Calculated properties

At the HSE06 hybrid DFT level, an O monovacancy in ordered In₀.₅Ga₁.₅O₃ (P1̄) (on the 2i (0.24, 0.32, 0.4) site) (remark: further charges may be stable) shows a (2+/0) level relative to the valence band maximum of 2.67 eV and a (2+/0) level's depth below the conduction band minimum of 1.09 eV.
At the r²SCAN with HSE06 band edges level, F on O's site in Hf3SiO8 (I-42m) (site 8i at 0.19 0.19 0.16, in the growth that favours it most) (remark: further charges may be stable) shows a defect formation energy at the valence band maximum (q = +1) of -3.68 eV and a defect formation energy at the valence band maximum (q = 0) of 1.75 eV.
At the r²SCAN with HSE06 band edges level, interstitial H in BaZn(CO3)F2 (P63/m) shows a (+/−) level relative to the valence band maximum of 4.71 eV and a (+/−) level's depth below the conduction band minimum of 2.43 eV.
At the r²SCAN with HSE06 band edges level, interstitial Ge in CaGeO3 wollastonite (P-1) (in the growth that favours it most) (remark: further charges may be stable) shows a midgap formation energy of 0.85 eV.
At the r²SCAN+rVV10 level, the (101) surface of Hg2SeS (I-42d) (ending in half a plane of Hg over Se) shows a mean tensile surface stress (τ11 + τ22)/2 of 0.1 N/m.
At the r²SCAN with HSE06 band edges level, antisite W on the Zr sublattice in zirconium tungstate (P2₁3) (remark: further charges may be stable) shows an unpaired-spin count for q = +2 of 0.00, an unpaired-spin count for q = +1 of 1, an unpaired-spin count for q = 0 of 2 and an unpaired-spin count for q = -1 of 3.
At the HSE06 hybrid DFT level, the (001) surface of BaTi2O5 (Pnma) (ending in O over Ba, from the bulk band edges) shows a conduction band minimum below the vacuum level of 2.73 eV.
At the DD-RSH-CAM level, a Sb monovacancy in GeO₆SbSc (P4₂nm) shows a (3+/2+) level relative to the valence band maximum of 0.61 eV, a (3+/2+) level's depth below the conduction band minimum of 4.49 eV, a (0/−) level relative to the valence band maximum of 2.35 eV, a (0/−) level's depth below the conduction band minimum of 2.76 eV, a (−/2−) level relative to the valence band maximum of 2.96 eV and a (−/2−) level's depth below the conduction band minimum of 2.14 eV.
At the r2SCAN meta-GGA level, a Si monovacancy in β-carborundum (remark: v_Si(+1) can rearrange into a lower defect; v_Si can rearrange into a lower defect) shows a (+/0) level relative to the valence band maximum of -0.09 eV.
According to r²SCAN+U, the (11-1) surface of FeO (C2/c) (ending in O over 2 Fe) has an E_surf of 1.39 J/m².
At the r²SCAN+rVV10 with HSE06 band edges level, F on the O site in stannic iodate (P1̄) (on the 2i (0.27, 0.14, 0.55) site) shows a zero-phonon line for hole capture in charge state -1 of 2.22 eV, a Franck–Condon relaxation energy on hole trapping by the -1 charge state of 0.77 eV, a ⟨ħω⟩ (h⁺ capture, initial q = -1) of 51 meV, a classical hole capture barrier (q = -1) of 0.67 eV, a PL peak position for radiative hole capture by the -1 charge state of 1.44 eV and a PL band width W(300 K) for hole capture by the -1 state of 0.54 eV.
According to r2SCAN meta-GGA, the (10-10) surface of ErPdZn (P-62m) (ending in Er over Pd) has a mean tensile surface stress (τ11 + τ22)/2 of 0.9 N/m.